Crystal  Space group  Method  Remark  Result
B4C(010)/SrCaGe(101) stack  -  r²SCAN+rVV10 with HSE06 band edges  -  valence band offset E_v(B4C) − E_v(SrCaGe) -1.09 eV; conduction band offset E_c(B4C) − E_c(SrCaGe) 1.83 eV
SrF2(110)/CuGaSe2(101) stack, coincidence cell 2  -  r²SCAN+rVV10 with HSE06 band edges  -  valence band offset E_v(SrF2) − E_v(CuGaSe2) -4.50 eV; conduction band offset E_c(SrF2) − E_c(CuGaSe2) 3.20 eV
LiF(100)/Bi2TeO6(110) interface, coincidence cell 2  -  r²SCAN+rVV10  -  interface separation energy 0.451 J m-2; d_min (film–substrate) 1.99 angstrom; interfacial dipole energy -0.553 eV
P42/mnm SnO2(110) on Fd-3m Si(111), fit 4  -  r²SCAN+rVV10  -  interface separation energy 3.01 J m-2; d_min (film–substrate) 1.69 angstrom; interfacial dipole energy 0.931 eV
Fm-3m BaO(100) on Amm2 BaTiO3(100)  -  r²SCAN+rVV10  -  interface separation energy 3.10 J m-2; d_min (film–substrate) 1.94 angstrom; interfacial dipole energy -3.05 eV
Pnnm CuSe2(010) on R-3c InF3(01-12)  -  r²SCAN+rVV10  -  d_min (film–substrate) 1.97 angstrom; interfacial dipole energy -0.222 eV
MgO(100)/Sr4P2O(001) stack  -  r²SCAN+rVV10 with HSE06 band edges  -  valence band offset E_v(MgO) − E_v(Sr4P2O) -2.76 eV; conduction band offset E_c(MgO) − E_c(Sr4P2O) 2.02 eV
SnO2(100)/Si2N2O(110) stack  -  r²SCAN+rVV10 with HSE06 band edges  -  valence band offset E_v(SnO2) − E_v(Si2N2O) -1.12 eV; conduction band offset E_c(SnO2) − E_c(Si2N2O) -4.91 eV
Au(100)/NaBr(100)  -  r²SCAN+rVV10 with HSE06 band edges  this method failed a lab check: a barrier's change between two metals on one substrate  electron Schottky barrier 2.75 eV; hole Schottky barrier 2.58 eV
NbS2 contact to 1L-MoTe2  -  r²SCAN+rVV10  -  rigid work of separation 0.367 J m-2; sheet-to-surface distance 3.42 angstrom; work function Φ of the contact 6.30 eV; vacuum level change (sheet-covered minus bare surface) -1.18 eV
ZrNBr on HgI2  -  HSE06 with r²SCAN's spin-orbit shift  -  calculated energy gap of HgI2 2.56 eV; calculated energy gap of ZrNBr 2.58 eV
Nd2PtSi3  Fmmm  DFT-PBEsol  -  ρ_calc 7.71 g cm⁻³; E_hull (compound itself excluded from the hull) -55 meV/atom; electronic density of states at the Fermi level N(E_F) 0.49 per eV per atom
CaZrO3(100)/cubic PbTiO3(110) interface, coincidence cell 2  -  r²SCAN+rVV10  -  interface separation energy 2.76 J m-2; d_min (film–substrate) 1.91 angstrom; interfacial dipole energy 0.388 eV
PdSi(111)/CaO(100) interface, coincidence cell 2  -  r²SCAN+rVV10  this method failed a lab check: work of separation  interface separation energy 1.09 J m-2
TiRh4Al  I4/mmm  DFT-r2SCAN  -  E_f -0.79 eV per atom
PbF2(111)/cubic C(111) interface  -  r²SCAN+rVV10  -  d_min (film–substrate) 1.46 angstrom